First-principles data

When Co(Ni) (next to 8 Ni and 4 V) in V₄Ni₅ (I4/mmm) (1/15 substitution) is calculated with HSE06, the substitution energy is 0.9 eV.

When Ge(Tl) in TlGaF₆ (R3̄) (1/4 substitution) is calculated with LDA (remark: doubtful: it includes the strain energy of another functional's geometry), the substitution energy is -1.9 eV.